Computed values

We ran MGGAC on S substituting for Cl in Sr2CuO2Cl (R-3m) (1 in 4) and found that its net spin moment of the cell is 1 μB and its largest spin moment on one atom is 0.207 μB.
When orthorhombic Zr-Ta-Nb compound ZrTaNb6 (Amm2) is calculated with DFT-r2SCAN, the density of states within about 0.4 eV of the Fermi level is 1.377 states/eV per atom.
We ran DFT-HSE06 on tetragonal Ga-Sn compound Ga6Sn(101) (P4/nbm) (4.7-Å-thick slab) (remark: doubtful: it includes the strain energy of another functional's geometry) and found that its surface energy is 0.45 J/m².
When monoclinic copper tungstate(001) (P21/c) (5.3-Å-thick slab) is calculated with DFT-HSE06 (remark: not the ground state), the surface energy is 0.19 J/m².
We ran DFT-PBEsol on the (11-20) surface of Zr4GeC2As (P-6m2) (5.0 Å film) and found that its density of states within about 0.2 eV of the Fermi level is 0.497 states/eV per atom.
We ran HSE06+D3(BJ) on a neutral H vacancy (site 1 of 2) in Y2H2BrI3 (P3m1) (32-atom cell, from the pure elements) (remark: doubtful: it includes the strain energy of another functional's geometry) and found that its defect formation energy is 1.18 eV.
When triclinic BaAg2VSe3S (P1) is calculated with SevenNet-l3i5 (machine-learned potential) (remark: doubtful: it relaxed to a cell whose proportions differ from the given one's by over 8%), the shear modulus (Hill average) is 10.88 GPa, the Young's modulus (Hill average) is 28.49 GPa, the highest zone-centre vibration of the computed cell is 399.2 cm⁻¹, the energy of mixing from BaAg2VS4 and BaAg2VSe4 in the I222 structure is -7.524 meV/atom, the Poisson's ratio (Hill average) is 0.309 and the longitudinal speed of sound in a polycrystal is 2.779 km/s.
We ran rev-vdW-DF2 on a sheet of rhombohedral YHBrI (R3m) (2 monolayers) (remark: doubtful) and found that its electron affinity is 3.31 eV.
We ran SG4 on tetragonal LaRu2GeP(100) (I4mm) (8.3-Å-thick slab) and found that its density of states within about 0.2 eV of the Fermi level is 0.570 states/eV per atom.
We ran HISS on monoclinic Zr8N3O2(110) (C2/m) (11.0-Å-thick slab) (remark: doubtful: it includes the strain energy of another functional's geometry) and found that its surface energy is 1.97 J/m².
We ran DFT-HSE06 on the (100) surface of Cd2Zn3S3Se2 (Imm2) (7.9 Å film) and found that its computed band gap is 2.77 eV.
We ran SevenNet-0+D3(BJ) (machine-learned potential) on a sheet of rhombohedral scandium(III) selenide (R-3m) (2 monolayers) and found that its cleavage energy is 0.40 J/m².